Calculated properties

Compound & Space group & Case & Functional & Total magnetic moment per atom [μB/atom] \\
\hline
trigonal WCrN$_{2}$ & P3m1 & same cell size and shape as WMoN$_{2}$ & DFT-r2SCAN & 0.52 \\